Simulation summary

Q: What does r²SCAN+rVV10 give for FeSb₂Se₄ (C2/m)?
A: The exfoliation energy is 25.2 meV/Å², the exfoliation energy is 92 meV/atom and the layer ionisation energy is 4.50 eV.

Task: estimate the r²SCAN+rVV10 result for GeTeSe (P1).
Answer: exfoliation energy 15.3 meV/Å², exfoliation energy 64 meV/atom and layer step in vacuum level 0.11 eV

Q: What does r²SCAN+rVV10 give for C4H5GdN2O7S (P21/c)?
A: The exfoliation energy is 53.4 meV/Å², the exfoliation energy is 52 meV/atom, the exfoliation energy without relaxing the layer is 67.2 meV/Å² and the layer ionisation energy is 4.61 eV.

Q: What does r²SCAN+U+rVV10 give for Li₂CeMnCl₈ (P2/m)?
A: The exfoliation energy is 11.2 meV/Å², the exfoliation energy is 46 meV/atom, the exfoliation energy from a better stacking is 11.5 meV/Å² and the layer ionisation energy is 7.17 eV.

Task: estimate the r²SCAN+rVV10 result for SnSeS (C2/m).
Answer: exfoliation energy 15.4 meV/Å², exfoliation energy 62 meV/atom and exfoliation energy from a better stacking 16.3 meV/Å²

Task: estimate the r²SCAN+rVV10 result for Sr2Cu3 (P-3m1).
Answer: exfoliation energy 54.5 meV/Å², exfoliation energy 165 meV/atom, layer states at Fermi level 0.73 per eV per atom, layer work function 2.90 eV and layer thickness between outermost nuclei 4.92 Å

Task: estimate the r²SCAN+rVV10 result for FrRb7O3 (P3m1).
Answer: exfoliation energy 12.0 meV/Å², exfoliation energy 66 meV/atom, exfoliation energy from a better stacking 12.6 meV/Å², layer states at Fermi level 0.47 per eV per atom and layer step in vacuum level 0.05 eV

Q: What does r²SCAN+rVV10 give for ZrNbSe₄ (P2/m)?
A: The exfoliation energy is 22.5 meV/Å², the exfoliation energy is 86 meV/atom, the layer states at Fermi level is 0.38 per eV per atom, the layer work function is 5.20 eV and the layer thickness between outermost nuclei is 3.25 Å.